VASP (PBEsol, Makov-Payne) predicts that threefold-coordinated oxygen vacancy adjacent to Ti in HfO2 at Δμ(O) = −3 eV has a first-electron thermal trap depth below the CBM of 1.45 eV, a structural relaxation energy associated with the first electron of 0.955 eV and a binding energy Eb of 0.485 eV.